Computed values

r2SCAN gives tetragonal Ag4CuMg3 (I4/mmm, No. 139) a mean interband ε″ (800–2500 nm) of 12.
r2SCAN gives orthorhombic Au2Sr (Imma, No. 74) a mean interband ε″ (800–2500 nm) of 15.
r2SCAN gives Y2AgSi2 (P4/mbm) a mean interband ε″ (800–2500 nm) of 23.
r2SCAN gives HfTi3Bi2As2 (P3m1) a mean interband ε″ (800–2500 nm) of 34.
r²SCAN+rVV10 predicts that monoclinic TaTiF (Cm, No. 8) has a mean interband ε″ (800–2500 nm) of 29.
r2SCAN gives orthorhombic InAuCuRh (Pmmm, No. 47) a mean interband ε″ (800–2500 nm) of 32.
r2SCAN predicts that Pd8AgAl2 (Immm) has a mean interband ε″ (800–2500 nm) of 44.
r2SCAN gives BaYPd2As2 (P-3m1) a mean interband ε″ (800–2500 nm) of 10.